Calculations on a C atom (in C4H10Ga; bonded to 2 H, C and Ga; one of 2 alike) of the adsorbed product of the step GaEt3 → GaEt2* + Et* on bare monoclinic HfO2(-111) (coverage 0.76 per nm²) with PBEsol ΔSCF on r2SCAN+rVV10 geometries (remark: its lab check passed, but had no case like this; the product may have lower forms) yield a C 1s BE (vs. E$_{vac}$ of the adsorbate-free surface, one-point calibration to experiment) of 289.12 eV.